With r2SCAN meta-GGA, we obtain for tetragonal K4OBr2 (I4/mmm) a net magnetic moment of 0.00 μB/atom. Calculations on orthorhombic LiTiVO4 (Imma) with r2SCAN meta-GGA yield a net magnetic moment of 0.00 μB/atom. With r2SCAN meta-GGA, we obtain for GdHfTa3C5 (Cm) a net magnetic moment of 0.00 μB/atom. With r2SCAN meta-GGA, we obtain for orthorhombic Ra2BaAsAt3 (Pmmm) a net magnetic moment of 0.00 μB/atom. With DFT (PBE), we obtain for tetragonal Ta5WPt2 (P-4m2) a net magnetic moment of 0.00 μB/atom. With r2SCAN meta-GGA, we obtain for cubic Mn3Ni (Fm-3m) a net magnetic moment of 1.17 μB/atom. Calculations on Ni9H (I-4m2) with r2SCAN meta-GGA yield a net magnetic moment of 0.62 μB/atom. With r2SCAN+D4, we obtain for triclinic N2S3O·H2O (P1) a net magnetic moment of 0.00 μB/atom. Calculations on BaPO3 (P63mc) with DFT (PBE) yield a net magnetic moment of 0.00 μB/atom. With r2SCAN meta-GGA, we obtain for monoclinic CsIr(PO4)2 (C2/m) a net magnetic moment of 0.00 μB/atom. Calculations on monoclinic LiSrC2N (Pm) with DFT (PBEsol) yield a net magnetic moment of 0.00 μB/atom. Calculations on hexagonal AsF5 (arsenic pentafluoride) (P63/mmc) with r2SCAN+D4 yield a net magnetic moment of 0.00 μB/atom.